Within DFT-r2SCAN, ScInN2 [P2/m] is found to have a ΔE_f of -1.0 eV atom⁻¹.